Computed values

With optB88-vdW, we obtain for HgHfPd (P4/nmm, No. 129) (remark: doubtful: it includes the strain energy of another functional's geometry) a formation energy of -0.36 eV/atom.
With PBEsol, we obtain for TaVMoP3 (Cm, No. 8) a formation energy of -0.88 eV/atom.
Calculations on Li2GeSe3 (Imm2) with SG4 yield a formation energy of -0.71 eV/atom.
With PET-OMat-S+D3(BJ) (machine-learned potential), we obtain for Ba2SrSb2 (P-3m1, No. 164) a formation energy of -0.98 eV/atom.
Calculations on Ca2CdIBr5 (Cm, No. 8) with rVV10 yield a formation energy of -1.89 eV/atom.
Calculations on MoRu2 (C2/c, No. 15) with HSE06 (remark: doubtful: it includes the strain energy of another functional's geometry) yield a formation energy of 0.02 eV/atom.
Calculations on BaMgAg (P4/nmm) with r²SCAN+rVV10 yield a formation energy of -0.18 eV/atom.
Calculations on ScZrP2 (P4/mmm, No. 123) with BEEF-vdW yield a formation energy of -1.44 eV/atom.
Calculations on HfPt8 (I4/mmm) with r²SCAN-L yield a formation energy of -0.53 eV/atom.
With PET-OMAD-S (machine-learned potential), we obtain for WVSiGe (Pmm2, No. 25) a formation energy of -0.13 eV/atom.
With WC, we obtain for Ti5AlC2 (P-6m2, No. 187) (remark: doubtful: it includes the strain energy of another functional's geometry) a formation energy of -0.63 eV/atom.
With SOGGA, we obtain for BaAgSn (P4/nmm, No. 129) a formation energy of -0.49 eV/atom.
With HSE06, we obtain for Sc3Ni2Hg (P4/mmm, No. 123) a formation energy of -0.51 eV/atom.
With r²SCAN+D3(BJ), we obtain for AuPSeS (P1, No. 1) a formation energy of -0.13 eV/atom.
With PET-OMat-S (machine-learned potential), we obtain for NiPt2B3 (C2/m, No. 12) a formation energy of -0.14 eV/atom.
Calculations on Ga7N2P4As (R3m, No. 160) with OFR2 (remark: doubtful: it includes the strain energy of another functional's geometry) yield a formation energy of -0.30 eV/atom.
Calculations on LaFeIrSi2 (I-4m2, No. 119) with r²SCAN yield a formation energy of -0.79 eV/atom.
Calculations on RbHg4P2Bi (R-3m, No. 166) with PET-MAD-S 1.6 (machine-learned potential) yield a formation energy of -0.04 eV/atom.
With rVV10, we obtain for CrAu3 (Pm-3m, No. 221) a formation energy of 0.11 eV/atom.
With LDA, we obtain for YPtGe3 (I4mm, No. 107) a formation energy of -0.64 eV/atom.
Calculations on SnPbSi2O8 (C2/m, No. 12) with LDA yield a formation energy of -2.19 eV/atom.
With r²SCAN+SOC, we obtain for SrAgPtSi2 (I-4m2, No. 119) a formation energy of -0.57 eV/atom.
With rSCAN, we obtain for TaVAsP (Imm2, No. 44) a formation energy of -0.78 eV/atom.
With HSE06, we obtain for LuAuSi (P63/mmc, No. 194) (remark: doubtful: it includes the strain energy of another functional's geometry) a formation energy of -0.80 eV/atom.
Calculations on Li3TaSe3S (Cm, No. 8) with PET-OMAD-S (machine-learned potential) yield a formation energy of -1.01 eV/atom.
With AM05, we obtain for ordered Ge0.5Si3.5C (R3m, No. 160) (remark: doubtful: it includes the strain energy of another functional's geometry) a formation energy of 0.34 eV/atom.
With r²SCAN+rVV10, we obtain for ZrTi3N4O2 (Cm, No. 8) a formation energy of -2.23 eV/atom.
With PET-OMat-S (machine-learned potential), we obtain for LiYSe2 (I41/amd) a formation energy of -1.70 eV/atom.
Calculations on ScTa2Zn6 (P6/mmm, No. 191) with HSE06 (remark: doubtful: it includes the strain energy of another functional's geometry) yield a formation energy of -0.08 eV/atom.
Calculations on HfGaSe (P4/nmm) with SCAN yield a formation energy of -0.93 eV/atom.
With r²SCAN+D3(BJ), we obtain for HfVS4 (P2/m, No. 10) a formation energy of -1.43 eV/atom.
With r²SCAN, we obtain for Be4CdS5 (I-4m2) a formation energy of -1.10 eV/atom.